Simulation summary

GGA-PBE predicts that neutral Cuᵢ in trigonal Al₃CuPt in P3̄m1 (supercell size: 30 atoms, reference: pure elements) has a formation energy of 0.08 eV.
GGA-PBE gives neutral Te_Al (site 1 of 2) in defect chalcopyrite Al₂CdTe₄ (supercell size: 35 atoms, reference: pure elements) a formation energy of 2.72 eV.
GGA-PBEsol gives neutral V_In in tetragonal AlInPt in I4̄m2 (in-plane strain: +3.6% biaxial, plane: (001), cell size: 24 atoms, μi = μi(pure element)) (remark: doubtful) a formation energy of 2.38 eV.
RPBE gives neutral Oᵢ in rhombohedral ReIrLi₂O₆ in R3 (supercell size: 40 atoms, reference: pure elements) (remark: doubtful: it includes the strain energy of another functional's geometry) a formation energy of 2.38 eV.
GGA-PBE gives a neutral B vacancy in GaBP2 in R3m (under +1.6% of biaxial strain in the (0001) plane ({111} on the underlying cubic axes), 28-atom cell, from the pure elements) a formation energy of 1.79 eV.
optB88-vdW predicts that neutral Sc_In in rhombohedral InZnScO₄ in R3m (supercell size: 28 atoms, reference: pure elements) (remark: doubtful: it includes the strain energy of another functional's geometry) has a formation energy of -4.99 eV.
PW91 predicts that neutral Li_Mg (site 7 of 7) in orthorhombic SnMg₁₄Li in Amm2 (supercell size: 32 atoms, reference: pure elements) (remark: doubtful: it includes the strain energy of another functional's geometry) has a formation energy of -0.24 eV.
vdW-DF gives neutral Zr_Hf (site 4 of 4) in monoclinic Hf₂ZrN₄ in Pm (supercell size: 28 atoms, reference: pure elements) (remark: doubtful: it includes the strain energy of another functional's geometry) a formation energy of 0.22 eV.